Computed values

Sc4AsTe4 [C2/m, no. 12] was studied in r2SCAN+rVV10, where its abs. cross section per particle volume (small sphere in water, 400–700 nm) equals 12 μm²/μm³ and its abs. cross section per particle volume (small sphere in water, 700–1350 nm) equals 3.5 μm²/μm³.

Within r2SCAN meta-GGA, Ca2AgSi3 [Fddd] is found to have an abs. cross section per particle volume (small sphere in water, 400–700 nm) of 9.8 μm²/μm³ and an abs. cross section per particle volume (small sphere in water, 700–1350 nm) of 5.8 μm²/μm³.

Within r2SCAN meta-GGA, La2Pt6P3 [I41/amd, no. 141] is found to have an abs. cross section per particle volume (small sphere in water, 400–700 nm) of 15 μm²/μm³ and an abs. cross section per particle volume (small sphere in water, 700–1350 nm) of 6.7 μm²/μm³.

CaPt2In [P63/mmc, no. 194] was studied in r2SCAN meta-GGA, where its abs. cross section per particle volume (small sphere in water, 400–700 nm) equals 25 μm²/μm³ and its abs. cross section per particle volume (small sphere in water, 700–1350 nm) equals 5.2 μm²/μm³.